OFR2 gives a neutral Mg-on-La antisite (MgLa) (13-fold site) in La5Mg4Sr (P4/mmm, #123) (40-atom cell) an electronic density of states near the Fermi level (within about 0.4 eV) of 1.186 states/eV per atom.